Simulation summary

Q: What does r2SCAN+rVV10 give for the point defect Na_Li (site 2 of 2) in wurtz-kesterite CoLi₂S₄Sn (site fraction 1/8)?
A: The net spin magnetisation per cell is 12 μB and the largest local magnetic moment (spin contribution) is 2.413 μB.